{"formula": "AbbA CbbC bilayer of GaSe-type In2SeTe with an Se/Se interface, atomic planes Te-In-In-Se-Se-In-In-Te from the bottom", "case": "stacking order: bottom → top, anions: uppercase", "xc": "optB86b-vdW", "remark": "not checked against measurements", "interlayer shear frequency ω_S in the rigid-layer model [1/cm]": 15.7, "LB mode frequency (rigid-layer approximation) [1/cm]": 21.1}
{"formula": "bilayer GaSe-structure Ga2SSe in AbbA BaaB stacking with Se faces meeting at the interface (S-Ga-Ga-Se below, Se-Ga-Ga-S above)", "case": "stacking order: bottom → top, anions: uppercase", "xc": "optB86b-vdW", "remark": "not checked against measurements", "interlayer shear frequency ω_S in the rigid-layer model [1/cm]": 13.7, "LB mode frequency (rigid-layer approximation) [1/cm]": 27.8}
{"formula": "bilayer of α-In2Se3-type Al2Te3 (fourfold side down) on α-In2Se3-type Al2Te3 (fourfold side up) in AcBbA CbBaC stacking", "case": "stacking order: bottom → top, anions: uppercase", "xc": "optB86b-vdW", "remark": "not checked against measurements", "interlayer shear frequency ω_S in the rigid-layer model [1/cm]": 12.5, "LB mode frequency (rigid-layer approximation) [1/cm]": 20.5}